First-principles data

## Ba3PtS2 (Immm)
r²SCAN+rVV10 results
F_vib including zero-point energy at 50 K: 19 meV atom⁻¹
F_vib including zero-point energy at 100 K: 12 meV atom⁻¹
F_vib including zero-point energy at 200 K: -16 meV atom⁻¹
F_vib including zero-point energy at 298 K: -57 meV atom⁻¹
F_vib including zero-point energy at 600 K: -224 meV atom⁻¹
F_vib including zero-point energy at 1000 K: -506 meV atom⁻¹

## CaSc2VO6 (P1)
r²SCAN+U results
F_vib including zero-point energy at 50 K: 67 meV atom⁻¹
F_vib including zero-point energy at 100 K: 66 meV atom⁻¹
F_vib including zero-point energy at 200 K: 59 meV atom⁻¹
F_vib including zero-point energy at 298 K: 45 meV atom⁻¹
F_vib including zero-point energy at 600 K: -35 meV atom⁻¹
F_vib including zero-point energy at 1000 K: -196 meV atom⁻¹